transition-state theory on r2SCAN+rVV10 (no better than guessing on published processes) run on bare W(110) versus amorphous Si3N4 with 4.3 NH2 and 4.3 NH per nm², initial uptake of HfCl4 after the inhibitor trichloro(propyl)silane (100 Pa; a full layer wherever it stays), precursor at 10 Pa (remark: this method missed its lab check on sticking probabilities; first steps on ideal surfaces, not a film's selectivity; one patch of a glass that a learned potential made; the slab has a lower form; this approach missed its lab check on selectivity; uptake on Si3N4 may be too high; uptake on W(110) is rough) finished: log10 of the uptake selectivity for W(110) over Si3N4 (ratio of rates) at 150 °C = 22.2, log10 of the uptake selectivity for W(110) over Si3N4 (ratio of rates) at 250 °C = 19.0